First-principles data

[LDA] NbTa3C4 (P4/mmm), neutral Va_Ta (site 2 of 2), supercell of 32 atoms: electronic density of states near the Fermi level (within about 0.4 eV) = 0.316 states/eV per atom
[RPBE] Nb2TaCN2 (Immm) (remark: doubtful: it includes the strain energy of another functional's geometry): heat of formation = -0.9 eV atom⁻¹
[LDA] cristobalite-like GeSe2 (I-42d), (110) surface, 12.2 Å film: valence band maximum below the vacuum level = 6.2 eV
[PBE] ZnGaInO4 (R3m), N_O (next to 1 Ga and 3 In), 1 in every 16 substituted: lattice parameter along the a axis = 3.369 Å, c-axis lattice parameter = 26.14 Å, average of the 4 shortest interatomic distances from the doping site = 2.161 Å, atomic volume change ΔΩ/Ω0 = 0.510 %